Crystal	Symmetry	Case	Theory	Result	observed
wurtz-stannite Cu2CdSiS4	-	cobalt substitutional on cadmium (CoCd), 1 out of 4	DD-r2SCANH	calculated max. energy gap near EF 2.365 eV; calculated energy separation between the highest filled and lowest empty states 2.365 eV; total spin moment per cell 3 μB; highest spin moment of any atom 2.584 μB	undoped Cu2CdSiS4 (orthorhombic, Pmn21): band gap = 2.45 eV
In2AlAs3	Cm	Cd substituting for Al, 1 in 5	PET-OMat-S (machine-learned potential)	substitution energy E_sub 1.06 eV	-